[DFT-r2SCAN] V2SiC (P6_3/mmc): shear elastic modulus = 132 GPa, Young's modulus E = 330 GPa, Poisson's ratio σ = 0.25, crystal density = 5.27 g/cm3, bulk modulus under hydrostatic loading = 219 GPa, elastic anisotropy index Aᵁ = 0.74
[DFT-r2SCAN] calcium rhodium iridium boride (Ca2Rh3Ir2B4) (Fmmm): N(E_F) with SOC = 0.38 per eV per atom, cohesion energy calculated with SO coupling = 5.89 eV/atom
[DFT-r2SCAN] Li3SbSe3 (R3c): absolute value of eQV_zz/h at the antimony nucleus = 301 MHz, highest Sb NQR frequency = 90.3 MHz, EFG V_zz (Se) = 30.6 ×10²¹ V/m², selenium electric field gradient (EFG) asymmetry parameter = 0.12
[r2SCAN+U+rVV10] potassium molybdenum bromide (KMoBr6) (C2/c): net magnetic moment μ = 0.12 μB/atom
[DFT-r2SCAN] lanthanum iridium silicide (LaIrSi3) (I4mm): compression modulus = 130 GPa
[DFT-r2SCAN] manganese titanium selenide (Mn2TiSe4) (Cm): (ρλ)_max (worst transport axis) = 576 ×10⁻¹⁶ Ω m², spin polarization of the current = 24 %
[r2SCAN+U] barium neptunium titanium oxide (Ba3NpTi2O9) (P-3m1): enthalpy of formation = -3.40 eV/atom
[r2SCAN + SOC] C14H10Cl2O2 (P-1): valence-band spin splitting = 0.00 meV, k-linear spin-splitting coefficient of the valence band = 0.00 eV Å, SOC-induced conduction-band spin splitting = 0.00 meV, CB spin-splitting coefficient α = 0.00 eV Å
[DFT-r2SCAN] zirconium cobalt silicide (ZrCo3Si2) (C2/m): Zr 4d projected DOS at the Fermi level (states/eV per Zr atom) = 0.39, Co 3d projected DOS at the Fermi level (states/eV per Co atom) = 0.51, Si 3p projected DOS at the Fermi level (states/eV per Si atom) = 0.11
[r2SCAN+rVV10] potassium cobalt selenide (K6CoSe4) (P6_3mc): effective mass of conduction electrons within the a–b plane = 5.2 m_0, electron effective mass along c = 1.9 m_0
[DFT-r2SCAN] ErPtIn (P-62m): lightness (L*) = 75, CIELAB a* = -1, CIELAB yellow-blue coordinate b* = -2, chroma in the CIE L*a*b* colour space = 2
[r2SCAN+rVV10] Ba-Ir-Au compound Ba4IrAu (C2/c): distance between the nearest barium and iridium atoms = 2.89 Å, distance between the nearest barium and gold atoms = 3.21 Å
[DFT-r2SCAN] Mn-Fe-Ni compound MnFe2Ni (I4/mmm): Mn magnetic moment = -3.44 μ_B, Fe magnetic moment = 2.72 μ_B, Ni magnetic moment = 0.35 μ_B
[DFT-r2SCAN] Pd-Pt-Au compound Pd3Pt4Au2 (P3m1): N(E_F) with SOC = 1.24 per eV per atom
[r2SCAN+rVV10] lead bismuth selenide (Pb7Bi4Se13) (C2/m): hole eff. mass (b direction) = 0.45 m_0, hole effective mass at 13° from [101] = 0.77 m_0, hole effective mass at 16° from [10−1] = 1.4 m_0
[DFT-r2SCAN] YPdSn2 (P4/nmm): mean atomic volume = 23.1 Å^3/atom